1. C4H8AgNO2S in P212121: r2SCAN+rVV10 Vzz at the Ag nucleus -17.9 ×10²¹ V/m², Ag-site field-gradient asymmetry parameter 0.34, Vzz at the N nucleus -6.02 ×10²¹ V/m², N-site field-gradient asymmetry parameter 0.50, magnitude of CQ(N) 2.98 MHz, highest N NQR frequency 2.61 MHz